Calculations on cobalt-site nickel (next to 4 Co, 4 Ru and 4 Ta) in tetragonal intermetallic Ta<sub>2</sub>Ru<sub>3</sub>Co<sub>3</sub> (#99) (1 out of 12) with HSE06 yield a density of states within about 0.4 eV of the Fermi energy of 0.583 states/eV per atom.
With r2SCAN, we obtain for In2SbAsSn2S2 (Pm) a density of states within about 0.4 eV of the Fermi energy of 0.104 states/eV per atom and a ΔH<sub>mix</sub> relative to InSbSnS (R3m) and InAsSnS (R3m) of 2.910 meV/atom.
With HSE06, we obtain for zinc-site nickel in hexagonal zinc carbide ZnC (#194) (6.25% Ni substitution) a density of states within about 0.4 eV of the Fermi energy of 0.140 states/eV per atom.
With HSE06, we obtain for a neutral zirconium-site vacancy (site 3 of 4) in trigonal hafnium zirconium niobium nitride HfZr<sub>4</sub>NbN<sub>6</sub> (#156) (supercell size: 36 atoms) a density of states within about 0.4 eV of the Fermi energy of 0.225 states/eV per atom.
Calculations on yttrium-site lanthanum in hexagonal intermetallic Y<sub>2</sub>Pt<sub>3</sub>Cu (#194) (1 out of 12) with r²SCAN+SOC yield a density of states within about 0.4 eV of the Fermi energy of 0.424 states/eV per atom.
Calculations on monoclinic scandium molybdenum nitride Sc<sub>3</sub>MoN<sub>4</sub> (#13) with r2SCAN yield a density of states within about 0.4 eV of the Fermi energy of 0.184 states/eV per atom.
With v2-sregTM, we obtain for neutral interstitial ytterbium in hexagonal intermetallic Yb<sub>7</sub>Au<sub>3</sub> (#186) (supercell size: 40 atoms) a density of states within about 0.4 eV of the Fermi energy of 0.644 states/eV per atom.
With PBEsol+D3, we obtain for neutral interstitial aluminum in hexagonal intermetallic Sr<sub>2</sub>Ga<sub>3</sub>Al (#187) (supercell size: 24 atoms) a density of states within about 0.4 eV of the Fermi energy of 0.454 states/eV per atom.